Within r²SCAN+rVV10, Co diffusion in bulk Cu (remark: the same calculation in r2SCAN missed its lab check) is found to have a relative energy of substitutional Co, referenced to the most stable Co state there of 0.00 eV and a relative stability of the Co_Cu–V_Cu pair (energy above the most stable Co state there) of 1.25 eV.